DFT results

Q: What does DFT (r2SCAN) give for ordered Hf1.5Zr0.5Ga(010) surface (space group Fmm2, #42) (terminated by Hf over 2 Ga and, on the other side, terminated by HfZr over Hf)?
A: The γ_avg is 2.14 J m-2 and the directionally averaged mean tensile surface stress f is 1.1 N/m.

Q: What does DFT (r2SCAN) give for Ca3CoRhO6(01-12) surface (space group R-3c, #167) (terminated by O over CaCo and, on the other side, terminated by O over Ca)?
A: The γ_avg is 1.14 J m-2 and the directionally averaged mean tensile surface stress f is 1.0 N/m.